La1 Pb1 (space group Pm-3m, #221) by r2SCAN meta-GGA -> E_form -0.67 eV/atom